- InNb2Rh2Sb in I-42d: DFT-r2SCAN directionally averaged high-frequency permittivity 22.64
- K2SrCdSb2 in Pmc21: HSE06 + spin-orbit coupling Seebeck coefficient at zero doping and 600 K with 1/τ(E) ∝ DOS(E) -608 uV/K, Seebeck coefficient at zero doping and 900 K with 1/τ(E) ∝ DOS(E) -414 uV/K
- spinel magnesium orthogermanate, n-type carriers: HSE06 + spin-orbit coupling absolute Seebeck coefficient S(T = 300 K) at doping level N = 1e+18 cm⁻³ -357 uV/K, absolute Seebeck coefficient S(T = 300 K) at doping level N = 1e+19 cm⁻³ -171 uV/K, absolute Seebeck coefficient S(T = 300 K) at doping level N = 1e+20 cm⁻³ -49 uV/K
- chalcopyrite magnesium silicon arsenide, free holes: HSE06 + spin-orbit coupling absolute Seebeck coefficient S(T = 300 K) at doping level N = 1e+18 cm⁻³ 370 uV/K, absolute Seebeck coefficient S(T = 300 K) at doping level N = 1e+19 cm⁻³ 196 uV/K, absolute Seebeck coefficient S(T = 300 K) at doping level N = 1e+20 cm⁻³ 109 uV/K, absolute Seebeck coefficient S(T = 300 K) at doping level N = 1e+21 cm⁻³ 60 uV/K
- MgMnO6Te in P312, 600 K: r2SCAN+U cubic anharmonic force as a percentage of the harmonic force at classical thermal displacements 18, percentage share of four-phonon interactions in the scattering of heat-conducting phonons 9, percentage of lattice thermal conductivity from wave-like tunnelling 6
- As2CuO7Sc in C2: DFT-r2SCAN longitudinal e_max 0.82 C/m², magnitude of the hydrostatic piezoelectric strain constant 1.3 pC/N, maximum g_33 over all directions 81.2 mV m/N, largest squared electromechanical coupling coefficient for thickness vibration 3.7 %, k²_max (thickness-shear mode) 14.7 %, maximum e_31,f of a clamped film 1.87 C/m²
- Cu2WSe4 in P-42m: r2SCAN+rVV10 and r2SCAN k²_max (thickness-shear mode) 0.8 %, maximum e_31,f of a clamped film 0.15 C/m², maximum energy harvesting figure of merit 0.42 GPa
- Cr3InS8Zn2 in R-3m, 600 K: DFT-r2SCAN cubic anharmonic force as a percentage of the harmonic force at classical thermal displacements 24, percentage share of four-phonon interactions in the scattering of heat-conducting phonons 10, percentage of lattice thermal conductivity from wave-like tunnelling 6
- MgSO4·H2O in C2/c: DFT-r2SCAN E_above_hull 0.0 meV/atom, cohesive energy 4.41 eV/atom, D_calc 2.58 g cm⁻³ [expt.: density = 2.57 g/cm³]
- TaO2 in I41/a: DFT-r2SCAN (remark: without LO-TO splitting) top zone-centre optical mode 778 cm⁻¹
- Cu2GeSe4Sr in Ama2, 300 K: DFT-r2SCAN cubic anharmonic force as a percentage of the harmonic force at classical thermal displacements 21, percentage share of four-phonon interactions in the scattering of heat-conducting phonons 7, percentage of lattice thermal conductivity from wave-like tunnelling 15
- double perovskite barium holmium tantalate: DFT-HSE06 ion-clamped dielectric constant 4.07, optical index n 2.02, Δn 0.000, normal-incidence reflectivity from ε_∞ 0.114, α_e 18.1 Å³ per formula unit